Calculations on Ca<sub>3</sub>NiMnO<sub>6</sub> (R-3c, no. 167) with HSE06 (remark: not the ground state) yield an onset of strong absorption (10 per μm) of 4.889 eV, a reflectance at 589 nm of 12.15 %, a refractive index at 589 nm of 2.070, an extinction coefficient at 589 nm of 0.000, a refractive index at 193 nm of 2.126 and an extinction coefficient at 193 nm of 0.799.

Calculations on a Cs<sub>2</sub>MoOF<sub>5</sub>(1 0 0) slab (I4mm, no. 107) (12.9 Å film) with LDA yield an ionization energy of 4.05 eV.

With PBEsol, we obtain for Sn-site Cr (Cr<sub>Sn</sub>) in Fe<sub>3</sub>Sn (P6<sub>3</sub>/mmc, no. 194) (1 in 6) (remark: doubtful) a lattice constant a of 5.295 Å, a lattice constant c of 4.206 Å, a mean distance from the doped site to its 12 nearest neighbours of 2.602 Å and a change in volume per atom of -3.260 %.

Calculations on Te-site P (P<sub>Te</sub>) (site 5 of 5) in ordered ZnSe<sub>0.375</sub>Te<sub>0.625</sub> (P3m1, no. 156) (1 in 15) with HSE06 yield a calculated gap between filled and empty levels of 0.000 eV.